the MnPtZn₂(111) surface (Fm3̄m, #225) was studied in r²SCAN, where its workfunction equals 3.9 eV. Within r²SCAN, the Mn₂Fe₅Al(111) surface (P4/mmm, #123) is found to have a workfunction of 4.3 eV. The (100) surface of BaAl3Sn (I4mm) was studied in r²SCAN, where its workfunction equals 3.6 eV. the InTi₄N₃(0001) surface (P6₃/mmc, #194) was studied in r²SCAN, where its workfunction equals 4.5 eV. the NbMoN₂(012) surface (Pmmn, #59) was studied in r²SCAN, where its workfunction equals 4.2 eV. the Ni₅B₂(201) surface (C2/c, #15) (spin-restricted) was studied in r²SCAN, where its workfunction equals 5.0 eV.